Computed values

r2SCAN predicts that the (0001) face of Al6C3N2 (R-3m) has an E_vac − E_VBM of 4.81 eV.